Task: estimate the r2SCAN result for the (100) Heusler Co2TiAl surface (top layer half a plane of Co, then TiAl).
Answer: E_surf 3.03 J/m2

Task: estimate the r2SCAN result for the (110) Co2CrAl surface [Fm-3m] (top layer Co2CrAl, then Co2CrAl).
Answer: E_surf 2.63 J/m2

Q: What does r2SCAN give for the (010) C49 titanium disilicide surface (top layer Si, then Ti)?
A: The E_surf is 1.80 J/m2.

Q: What does r2SCAN give for the (210) facet of potassium strontium phosphate (KSrPO4) [Pnma] (top layer O, then O)?
A: The E_surf is 0.64 J/m2.